DFT results

Ag2HgSeSiTe3 (#1) was studied in r2SCAN+rVV10, where its ρ_calc equals 6.50 g/cm3, its E_hull (compound itself excluded from the hull) equals 42 meV/atom and its cohesive energy (E_coh) equals 2.91 eV atom⁻¹.
Within DFT (r2SCAN), CuFSeSr (#129) is found to have a ρ_calc of 5.70 g/cm3, an E_hull (compound itself excluded from the hull) of -14 meV/atom and a cohesive energy (E_coh) of 4.53 eV atom⁻¹.
H7NaNi4 (#139) was studied in DFT (r2SCAN), where its ρ_calc equals 5.12 g/cm3, its E_hull (compound itself excluded from the hull) equals 17 meV/atom, its cohesive energy (E_coh) equals 3.09 eV atom⁻¹ and its N(E_F) equals 0.31 per eV per atom.
AuRh2Zr (#123) was studied in DFT (r2SCAN), where its ρ_calc equals 12.83 g/cm3, its E_hull (compound itself excluded from the hull) equals -36 meV/atom, its cohesive energy (E_coh) equals 5.72 eV atom⁻¹ and its N(E_F) equals 0.72 per eV per atom.
Al3Os2 (#139) was studied in DFT (r2SCAN), where its ρ_calc equals 11.21 g/cm3, its E_hull (compound itself excluded from the hull) equals 12 meV/atom, its cohesive energy (E_coh) equals 5.96 eV atom⁻¹ and its N(E_F) equals 0.29 per eV per atom.
In experiments on Bi2O6W (Pca21), the density is 9.5 g/cm³. Within DFT (r2SCAN), Bi2O6W (#41) is found to have a ρ_calc of 9.23 g/cm3, an E_hull (compound itself excluded from the hull) of -44 meV/atom and a cohesive energy (E_coh) of 5.13 eV atom⁻¹.
In3Se4 (#166) was studied in r2SCAN+rVV10, where its ρ_calc equals 6.22 g/cm3, its E_hull (compound itself excluded from the hull) equals 11 meV/atom, its cohesive energy (E_coh) equals 3.34 eV atom⁻¹ and its N(E_F) equals 0.14 per eV per atom.
La4CoSn (C2/m) was studied in DFT (r2SCAN), where its ρ_calc equals 6.76 g/cm3, its E_hull (compound itself excluded from the hull) equals 42 meV/atom, its cohesive energy (E_coh) equals 4.32 eV atom⁻¹ and its N(E_F) equals 0.71 per eV per atom.
Within r2SCAN+rVV10, Ag3CuIn4Te8 (P-4) is found to have a ρ_calc of 5.96 g/cm3, an E_hull (compound itself excluded from the hull) of 5 meV/atom and a cohesive energy (E_coh) of 3.09 eV atom⁻¹.
ilmenite-type MnNiO3 was studied in r2SCAN+U, where its ρ_calc equals 5.67 g/cm3 and its E_hull (compound itself excluded from the hull) equals -43 meV/atom.
Within DFT (r2SCAN), MAB phase AlB2Mn2 (#65) is found to have a ρ_calc of 5.49 g/cm3, a cohesive energy (E_coh) of 4.88 eV atom⁻¹ and a N(E_F) of 0.36 per eV per atom.
Within DFT (r2SCAN), scheelite-type DyO4V is found to have a ρ_calc of 6.54 g/cm3 and an E_hull (compound itself excluded from the hull) of 22 meV/atom.